Computed values

H interstitial in amorphous In-Sb-O (In:Sb = 5:1)
functional: HSE06
remark: a learned potential made the glass; probably too shallow; leaves out levels buried in the valence band
site-to-site spread (SD) of the occupied H Kohn-Sham eigenvalue, charge state -1: 0.18 eV

H interstitial in amorphous In-Sn-O (In:Sn = 9:1)
functional: DD-PBE0
remark: a learned potential made the glass; leaves out levels buried in the valence band
site-to-site spread (SD) of the occupied H Kohn-Sham eigenvalue, charge state -1: 0.22 eV